Simulation summary

We ran PBEsol ΔSCF on r2SCAN+rVV10 geometries on a surface O atom (bonded to H, and to Cl of the adsorbate; accepting an H bond from O, donating an H bond to O; 1.4 Å above the adsorbate-free surface's top heavy atom) beside reacted ClF3 (split into ClF2HO (with OH from the slab, with no bond to the surface) and F (on Si)) on α-cristobalite SiO2(101) with 4.9 single silanols per nm² (coverage 0.61 per nm²) (remark: its lab check passed, but had no case like this; other products may be lower) and found that its binding energy E$_{b}$ of the oxygen 1s level with respect to the vacuum level of the surface without adsorbates (calibrated to one measured line) is 538.37 eV and its E$_{B}$(O 1s) − E$_{B}$(substrate O 1s) is 0.43 eV.